Calculated properties

Q: What does r2SCAN meta-GGA give for SrAl2Ge2 (space group Pnma)?
A: The cell volume per atom is 22.9 A^3/atom.

Task: estimate the r2SCAN meta-GGA result for hexagonal YTi3B8 (space group P6/mmm) (spin-orbit: if heavy).
Answer: ρ(300 K) for 8 nm × 8 nm wire (r2SCAN, SOC-corrected where applicable) 23.1 μΩ·cm

Q: What does r2SCAN meta-GGA give for BeAlSiO3N (space group Pca21)?
A: The bulk modulus B_0 is 104 GPa.

Q: What does r2SCAN meta-GGA give for rhombohedral UTaC2 (space group R-3m)?
A: The maximum atomic magnetic moment μ_max is 1.19 μB, the magnetization is 0.00 T, the spin polarization ratio at the Fermi energy (absolute value) is 0.00 % and the energy advantage of parallel spin alignment over the best alternative arrangement is -22 meV per magnetic atom.

Q: What does r²SCAN+rVV10 give for Ca2Ti2SnO8 (space group C2/m)?
A: The bulk modulus B_0 is 136 GPa.

Task: estimate the r2SCAN meta-GGA result for cubic Zr4Pd2N (space group Fd-3m).
Answer: formation energy from the elements -1.01 eV per atom

Q: What does r²SCAN+rVV10 give for tetragonal Sr7Bi3O2 (space group I4/mmm)?
A: The net spin moment is 0.00 μ_B/atom.

Task: estimate the r2SCAN meta-GGA result for tetragonal Sr2TiWN4 (space group P4mm).
Answer: width of the transparency window above the lowest plasmon 0.00 eV, width of the photon-energy range with indefinite permittivity 0.65 eV, chroma C* 29, lightness L* 61, a* (CIE 1976 L*a*b*) 1 and colour coordinate b* 29